DFT results

## C14 TaMn2
RPBE results
spin magnetic moment μS on the tantalum atom: 0.05 Bohr magnetons
spin magnetic moment μS on the manganese atom: 1.14 Bohr magnetons

## C14 TaFe2
BLYP results
spin magnetic moment μS on the tantalum atom: 0.11 Bohr magnetons
spin magnetic moment μS on the iron atom: 1.59 Bohr magnetons

## C15 TaV2
OFR2 results
spin magnetic moment μS on the tantalum atom: 0.00 Bohr magnetons
spin magnetic moment μS on the vanadium atom: 0.00 Bohr magnetons

## TaCl3 in C2/m
LAK results
spin magnetic moment μS on the tantalum atom: 0.35 Bohr magnetons